{"compound": "Ac2IF5", "space_group": "#71", "method": "hybrid DFT (HSE06)", "theoretical minimum direct band gap [eV]": 5.78, "theoretical Eg^SOC [eV]": 5.56, "theoretical Eg^dir (with SOC) [eV]": 5.56}
{"compound": "alpha-PbO2-type MgF2", "method": "hybrid DFT (HSE06)", "theoretical minimum direct band gap [eV]": 9.66, "theoretical Eg^SOC [eV]": 9.66, "expt.": "MgF2 (P42/mnm): optical gap = 11.8 eV (single crystal)"}
{"compound": "Cu2Al2Te3Se", "space_group": "C2", "method": "hybrid DFT (HSE06)", "theoretical minimum direct band gap [eV]": 2.05, "theoretical Eg^SOC [eV]": 1.89, "theoretical Eg^dir (with SOC) [eV]": 1.89}
{"compound": "C3H5N3S", "space_group": "#14", "method": "hybrid DFT (HSE06)", "theoretical minimum direct band gap [eV]": 4.46, "theoretical Eg^SOC [eV]": 4.44}